According to optB88-vdW, PbAl2S4 [I422] has a mean electron effective mass of 0.31 m_e. According to MS-B86bl, LiAg$_{2}$SO$_{4}$F [P$\bar{4}$2m, No. 111] has a mean electron effective mass of 0.50 m_e. According to DFT-LDA, Cs2TeCl4Br2 [I4/mmm] has a mean electron effective mass of 0.54 m_e. At the r²SCAN+D3(BJ)-ATM level, BaAgAuF₆ [C2] (remark: doubtful) shows a mean electron effective mass of 2.64 m_e. At the AM05 level, Rb$_{2}$AgInI$_{4}$ [P2/m, No. 10] shows a mean electron effective mass of 0.46 m_e. At the GGA-PBEsol level, NaLiTe [P42/mmc] shows a mean electron effective mass of 0.23 m_e. At the DFT-LDA level, NaLiCd3O4 [Cm] shows a mean electron effective mass of 0.17 m_e. At the GGA-PBEsol level, K$_{2}$LiTlI$_{4}$ [P2/m, No. 10] shows a mean electron effective mass of 0.49 m_e. According to GGA-PBEsol, RbCuZnSe$_{2}$ [Cmme, No. 67] has a mean electron effective mass of 0.25 m_e. According to r2SCAN meta-GGA, Mg$_{4}$Cd$_{2}$TeSe$_{5}$ [P1, No. 1] has a mean electron effective mass of 0.20 m_e. According to GGA-PBEsol, Cs$_{2}$Au$_{2}$Zn$_{2}$Te$_{3}$Se [Cm, No. 8] (remark: doubtful) has a mean electron effective mass of 0.26 m_e. At the MS2 level, NaScPb$_{2}$O$_{6}$ [R3, No. 146] shows a mean electron effective mass of 0.39 m_e. According to optPBE-vdW, Mg$_{2}$Zn$_{2}$Se$_{3}$Te [Cm, No. 8] has a mean electron effective mass of 0.13 m_e. At the MVS level, NaAg$_{3}$TiS$_{4}$ [P$\bar{4}$3m, No. 215] shows a mean electron effective mass of 1.93 m_e. According to HSE06 hybrid DFT, GeSn$_{2}$Se$_{2}$Te [P3m1, No. 156] has a mean electron effective mass of 0.24 m_e. According to GGA-PBEsol, TiSiC2 [P-4m2] has a mean electron effective mass of 0.50 m_e.